Calculations on ZnMnFe4O8 in F-43m, no. 216 with r²SCAN+U and HSE06 yield a maximum TSM electromechanical coupling k² of 0.1 %, a max. e31,f (clamped film) of 0.14 C m⁻² and a maximum energy harvesting figure of merit of 0.14 GPa.
Calculations on Cd3Se2S in Cc, no. 9 with r²SCAN+rVV10 and r²SCAN yield a maximum TSM electromechanical coupling k² of 3.4 %, a max. e31,f (clamped film) of 0.30 C m⁻² and a maximum energy harvesting figure of merit of 1.0 GPa.
Calculations on In7GaP8 in F-43m, no. 216 with r²SCAN+rVV10 and r²SCAN yield a maximum TSM electromechanical coupling k² of 0.0 %, a max. e31,f (clamped film) of 0.02 C m⁻² and a maximum energy harvesting figure of merit of 0 GPa.
Calculations on sulvanite copper niobium sulfide in P-43m, no. 215 with r²SCAN yield a maximum TSM electromechanical coupling k² of 0.9 %, a max. e31,f (clamped film) of 0.13 C m⁻² and a maximum energy harvesting figure of merit of 0.3 GPa.
With r²SCAN, we obtain for Li6O(PO4)Br in F-43m a maximum TSM electromechanical coupling k² of 8.6 %, a max. e31,f (clamped film) of 0.58 C m⁻² and a maximum energy harvesting figure of merit of 3.9 GPa.
With r²SCAN+rVV10 and r²SCAN, we obtain for In2Te2S in Imm2 a maximum TSM electromechanical coupling k² of 9.7 %, a max. e31,f (clamped film) of 0.28 C m⁻² and a maximum energy harvesting figure of merit of 0.8 GPa.
Calculations on Y2P4O13 in C2221, no. 20 with r²SCAN yield a maximum TSM electromechanical coupling k² of 0.0 %, a max. e31,f (clamped film) of 0.01 C m⁻² and a maximum energy harvesting figure of merit of 0 GPa.
With r²SCAN+rVV10 and r²SCAN, we obtain for La3CuSnSe7 in P63, no. 173 a maximum TSM electromechanical coupling k² of 11.3 %, a max. e31,f (clamped film) of 1.08 C m⁻² and a maximum energy harvesting figure of merit of 6.3 GPa.
Calculations on GaSeS in P1, no. 1 with r²SCAN+rVV10 and r²SCAN yield a maximum TSM electromechanical coupling k² of 8.2 %, a max. e31,f (clamped film) of 0.51 C m⁻² and a maximum energy harvesting figure of merit of 3.1 GPa.
Calculations on AuAsS in Pca21 with r²SCAN+rVV10 and r²SCAN yield a maximum TSM electromechanical coupling k² of 0.6 %, a max. e31,f (clamped film) of 0.19 C m⁻² and a maximum energy harvesting figure of merit of 0.2 GPa.
With r²SCAN+U and HSE06, we obtain for ZnNiFeF6 in P42nm, no. 102 a maximum TSM electromechanical coupling k² of 0.0 %, a max. e31,f (clamped film) of 0.01 C m⁻² and a maximum energy harvesting figure of merit of 0 GPa.
With r²SCAN, we obtain for aluminum monoxycarbide in P-4m2, no. 115 a maximum TSM electromechanical coupling k² of 1.1 %, a max. e31,f (clamped film) of 0.60 C m⁻² and a maximum energy harvesting figure of merit of 3.5 GPa.
With r²SCAN, we obtain for lithium trihydrogen selenite in Pc, no. 7 a maximum TSM electromechanical coupling k² of 2.2 %, a max. e31,f (clamped film) of 0.28 C m⁻² and a maximum energy harvesting figure of merit of 1.2 GPa.
With r²SCAN+U and HSE06, we obtain for CuCr4TiSe8 in F-43m, no. 216 a maximum TSM electromechanical coupling k² of 1.4 %, a max. e31,f (clamped film) of 0.29 C m⁻² and a maximum energy harvesting figure of merit of 0.59 GPa.
Calculations on CrHPO3·2H2O in P212121, no. 19 with r²SCAN+U and HSE06 yield a maximum TSM electromechanical coupling k² of 1.4 %, a max. e31,f (clamped film) of 0.24 C m⁻² and a maximum energy harvesting figure of merit of 1.1 GPa.
Calculations on Mg3HgO4 in Pmn21, no. 31 with r²SCAN yield a maximum TSM electromechanical coupling k² of 18.5 %, a max. e31,f (clamped film) of 1.37 C m⁻² and a maximum energy harvesting figure of merit of 19.7 GPa.
With r²SCAN+rVV10 and r²SCAN, we obtain for AgMg2GaSe4 in I-42m a maximum TSM electromechanical coupling k² of 2.5 %, a max. e31,f (clamped film) of 0.22 C m⁻² and a maximum energy harvesting figure of merit of 0.7 GPa.
With r²SCAN, we obtain for MgIn2TiO6 in R3, no. 146 a maximum TSM electromechanical coupling k² of 7.7 %, a max. e31,f (clamped film) of 1.07 C m⁻² and a maximum energy harvesting figure of merit of 7.3 GPa.
Calculations on MgCdSe2 in Cm, no. 8 with r²SCAN+rVV10 and r²SCAN yield a maximum TSM electromechanical coupling k² of 4.7 %, a max. e31,f (clamped film) of 0.39 C m⁻² and a maximum energy harvesting figure of merit of 2.0 GPa.
With r²SCAN+rVV10 and r²SCAN, we obtain for Sn2SeS in Pmn21, no. 31 a maximum TSM electromechanical coupling k² of 1.4 %, a max. e31,f (clamped film) of 0.36 C m⁻² and a maximum energy harvesting figure of merit of 0.57 GPa.
Calculations on ZnPtTeO6 in P42nm, no. 102 with r²SCAN yield a maximum TSM electromechanical coupling k² of 0.4 %, a max. e31,f (clamped film) of 0.29 C m⁻² and a maximum energy harvesting figure of merit of 0.79 GPa.
Calculations on InAlSb2 in R3m, no. 160 with r²SCAN+rVV10 and r²SCAN yield a maximum TSM electromechanical coupling k² of 0.3 %, a max. e31,f (clamped film) of 0.10 C m⁻² and a maximum energy harvesting figure of merit of 0.1 GPa.
Calculations on CsSiB3O7 in Pna21, no. 33 with r²SCAN yield a maximum TSM electromechanical coupling k² of 0.5 %, a max. e31,f (clamped film) of 0.11 C m⁻² and a maximum energy harvesting figure of merit of 0.24 GPa.
With r²SCAN, we obtain for Zr4O5N2 in I4cm, no. 108 a maximum TSM electromechanical coupling k² of 0.2 %, a max. e31,f (clamped film) of 0.26 C m⁻² and a maximum energy harvesting figure of merit of 0.28 GPa.
With r²SCAN+U and HSE06, we obtain for Co2PdRhO6 in R3, no. 146 a maximum TSM electromechanical coupling k² of 1.1 %, a max. e31,f (clamped film) of 0.52 C m⁻² and a maximum energy harvesting figure of merit of 2.4 GPa.
Calculations on NiTiTaO6 in P42nm, no. 102 with r²SCAN+U and HSE06 yield a maximum TSM electromechanical coupling k² of 0.1 %, a max. e31,f (clamped film) of 0.12 C m⁻² and a maximum energy harvesting figure of merit of 0.05 GPa.
Calculations on SrSnTeO6 in P312, no. 149 with r²SCAN yield a maximum TSM electromechanical coupling k² of 0.5 %, a max. e31,f (clamped film) of 0.25 C m⁻² and a maximum energy harvesting figure of merit of 0.73 GPa.
With r²SCAN and HSE06, we obtain for BaLaCuO2(BO3) in P4bm, no. 100 a maximum TSM electromechanical coupling k² of 2.6 %, a max. e31,f (clamped film) of 0.35 C m⁻² and a maximum energy harvesting figure of merit of 0.7 GPa.
With r²SCAN+rVV10 and r²SCAN, we obtain for CdZnTe2 in Cm, no. 8 a maximum TSM electromechanical coupling k² of 0.1 %, a max. e31,f (clamped film) of 0.05 C m⁻² and a maximum energy harvesting figure of merit of 0 GPa.
With r²SCAN, we obtain for Ga5As3S3 in Pmm2 a maximum TSM electromechanical coupling k² of 1.9 %, a max. e31,f (clamped film) of 0.25 C m⁻² and a maximum energy harvesting figure of merit of 0.58 GPa.
With r²SCAN, we obtain for YSc(AsO4)2 in I-4m2, no. 119 a maximum TSM electromechanical coupling k² of 1.0 %, a max. e31,f (clamped film) of 0.33 C m⁻² and a maximum energy harvesting figure of merit of 1.1 GPa.
With r²SCAN, we obtain for cadmium thiogallate (CdGa2S4) a maximum TSM electromechanical coupling k² of 2.2 %, a max. e31,f (clamped film) of 0.25 C m⁻² and a maximum energy harvesting figure of merit of 0.79 GPa.